Computed values

* FeI₂ (P4/mmm, #123), same cell size and shape as CuI₂: PBE+D3(BJ) spin polarization near the Fermi level -86.20 %, maximum atom-resolved spin moment 3.003 μ_B [expt.: unstrained FeI2 (CdI2 type, P-3m1): ordered moment = 3.7 μB (for Fe)]
* SmCo2Al3 (P6/mmm), +1.5% biaxial strain in the (0001) plane: WC spin polarization near the Fermi level 71.67 %, maximum atom-resolved spin moment 5.549 μ_B
* L12 MnPt₃: DFT (PBE) spin polarization near the Fermi level 23.30 %, maximum atom-resolved spin moment 3.712 μ_B [expt.: ordered moment = 3.6 μB (Cu3Au type, for Mn, 77 K, atomically ordered)]
* PbRu2ZrO6 (P4/mmm): DFT (PBEsol) spin polarization near the Fermi level -40.66 %, maximum atom-resolved spin moment 0.300 μ_B
* CoNiGeSi (P4mm), on the lattice of PtNiGeSi: DFT (PBE) (remark: doubtful) spin polarization near the Fermi level -56.32 %
* BiRuLa₂O₆ (R3, #146): DFT (PBE) spin polarization near the Fermi level -98.75 %, maximum atom-resolved spin moment 0.773 μ_B
* HfMoWTiO8 (Pmmm), +2% biaxial strain in the (100) plane, other dimensions held: DFT (PBE) spin polarization near the Fermi level 34.97 %, maximum atom-resolved spin moment 1.467 μ_B, strain energy E_s 12.78 meV per atom, half-trace of the in-plane stress tensor (compression negative) 8.707 GPa
* Sr₂ZrRuO₆ (P4/mmm, #123), 8 GPa: r²SCAN+rVV10 spin polarization near the Fermi level -90.70 %
* Mn2PAs (Pmn21), -3% biaxial strain in the (001) plane: DFT (PBE) spin polarization near the Fermi level -49.30 %, maximum atom-resolved spin moment 1.539 μ_B
* tetragonal rutile VO₂, (001) in-plane biaxial strain of +0.8%: DFT (PBEsol) (remark: doubtful) spin polarization near the Fermi level 78.85 %
* Fe₃Ir₄Ni₂Si₃ (P-3m1, #164): AM05 spin polarization near the Fermi level -45.42 %, maximum atom-resolved spin moment 2.795 μ_B
* W₁₅Co (Pm-3m, #221): DFT (PBEsol) spin polarization near the Fermi level -6.09 %, maximum atom-resolved spin moment 1.300 μ_B
* PbSrRu2O6 (Fm-3m), at 1.5 GPa: DFT (PBEsol) spin polarization near the Fermi level 14.88 %
* TiW₃CN₃ (P3m1, #156): DFT (PBE) spin polarization near the Fermi level -13.51 %
* VTaO₄ (Cmmm, #65), -1.2% [001] uniaxial strain: DFT (PBE) spin polarization near the Fermi level 90.47 %, maximum atom-resolved spin moment 1.731 μ_B, strain energy E_s 1.551 meV per atom, axial stress under uniaxial loading (tensile positive) -3.776 GPa
* WNb₂VO₈ (Pm, #6), -1.5% [100] uniaxial strain: DFT (PBEsol) spin polarization near the Fermi level 20.51 %, maximum atom-resolved spin moment 1.205 μ_B, strain energy E_s 1.091 meV per atom, axial stress under uniaxial loading (tensile positive) -2.156 GPa